DFT results

Compound & Space group & Theory & G [GPa] & Young's modulus E [GPa] & Poisson ratio & Calculated density [g/cm^3] & Incompressibility K [GPa] & Universal anisotropy factor A$_U$ \\
\hline
Mg$_2$Pd$_8$Pt$_3$ & P$\bar{1}$ & r2SCAN & 56.6 & 153 & 0.35 & 12.5 & 175 & 1.2 \\